At the MACE-MPA-0 (machine-learned potential) level, yttrium bismuthide (Pm-3m) shows a heat of formation of -0.64 eV per atom. Experiment gives YBi (NaCl type, Fm-3m) a formation enthalpy of -44 kcal/mol. According to DFT (PBEsol), chromium(II) diphosphate (C2/m) has a heat of formation of -1.97 eV per atom. According to DFT (r2SCAN), Ag4MoTe4 (I-42m) has a heat of formation of 0.01 eV per atom. According to PET-MAD-S 1.6 (machine-learned potential), Mg6Si2NF (Fm-3m) has a heat of formation of -0.77 eV per atom. At the hybrid DFT (HSE06) level, PdAgGa2 (P4/mmm) shows a heat of formation of -0.34 eV per atom. According to DFT (PBEsol), Ag2HgSnS2Se2 (Cm) has a heat of formation of -0.22 eV per atom. According to DFT (PBEsol), La2PdCuO6 (R-3) has a heat of formation of -2.04 eV per atom. According to r2SCAN+rVV10, W2TiSe4Te2 (P3m1) has a heat of formation of -0.56 eV per atom. At the HSE06+D3(BJ) level, C4H9P7 (P21/m) shows a heat of formation of 0.24 eV per atom. At the PET-OMat-S (machine-learned potential) level, BaPdPb3 (I4mm) shows a heat of formation of -0.46 eV per atom. At the MACE-MPA-0 (machine-learned potential) level, Nb3In (P4/mmm) shows a heat of formation of -0.02 eV per atom. According to DFT (r2SCAN), Ti8Ni (I4/mmm) has a heat of formation of 0.02 eV per atom.